SCAN gives Ag substituting for Nb in NbIr3 in Pm-3m (25% Ag) a density of states within about 0.4 eV of the Fermi level of 0.662 states/eV per atom. LDA predicts that a phosphorus-on-tellurium substitution (P_Te) (site 2 of 2) in Ge₈SSe₅Te₂ in Pm, monoclinic (sublattice concentration 1/4) has a computed widest gap near the Fermi level of 0.581 eV and a computed gap between filled and empty levels of 0.000 eV.